Computed values

YNaSTe (R3m), with the lattice vectors of YInSTe
functional: optB86b-vdW
calculated E_g (direct): 1.723 eV

NbGaF6 (P312), +1.6% biaxial strain parallel to (0001)
functional: HSE
calculated E_g (direct): 4.319 eV